{"formula": "chlorine-functionalized SiO2(101) in the α-cristobalite phase with 4.9 Cl per nm²", "case": "Mo(CO)6 adsorbed, 1.63 nm² surface unit cell", "xc": "r2SCAN+rVV10", "remark": "not checked against measurements", "molecular ΔE_ads (negative for binding) [eV]": -0.47}
{"formula": "bare Ru(0001)", "case": "bis(cyclopentadienyl)ruthenium adsorbed on a full inhibitor layer of trimethoxy(propyl)silane (bound by Si(nPr)(OMe)3 → SiC6H15O3* + ½ H2; 1.9 per nm²), less one molecule per cell,, 1.57 nm² cell", "xc": "rev-vdW-DF2//r2SCAN+rVV10", "remark": "not checked against measurements; it binds more strongly between the inhibitors", "molecular ΔE_ads (negative for binding) [eV]": -0.90}
{"formula": "amorphous Si3N4 with 4.3 NH2 and 4.3 NH per nm²", "case": "MoCl5 adsorbed on a full inhibitor layer of CF3C2H4SH (bound by CF3C2H4SH + NH2* → C3H4SF3* + NH3; 3.4 per nm²), 1.16 nm² cell", "xc": "optB88-vdW//r2SCAN+rVV10", "remark": "not checked against measurements; one patch of a glass that a learned potential made; the slab has a lower form", "molecular ΔE_ads (negative for binding) [eV]": -0.79}
{"formula": "bare W(110)", "case": "tetrakis(tert-butoxo)hafnium adsorbed on a full inhibitor layer of butanal (bound by butanal → C4H7O* + ½ H2; 4.0 per nm²), less one molecule per cell,, 1.48 nm² cell", "xc": "rev-vdW-DF2//r2SCAN+rVV10", "remark": "not checked against measurements", "molecular ΔE_ads (negative for binding) [eV]": -0.95}
{"formula": "amorphous Al2O3 with 7.2×10¹⁴ OH/cm²", "case": "MoOCl4 adsorbed on a full inhibitor layer of butylphosphonic acid (bound by BuPO3H2 + OH* → PC4H10O3* + H2O; 5.4 per nm²), 1.11 nm² surface unit cell", "xc": "r2SCAN+rVV10", "remark": "not checked against measurements; one patch of a glass that a learned potential made; the reference layer relaxed to a lower form; the slab has a lower form", "molecular ΔE_ads (negative for binding) [eV]": -0.48}